DFT results

Q: What does DFT-PBE give for PdAuSn8 in C222, No. 21?
A: The longest distance from Au to its first shell of neighbours is 2.942 Å.

Q: What does DFT (LDA) give for AuAg2In3 in Amm2, No. 38 (uniaxial strain ε = -1% along [100])?
A: The longest distance from Au to its first shell of neighbours is 3.296 Å and the mean transverse strain is 0.538 %.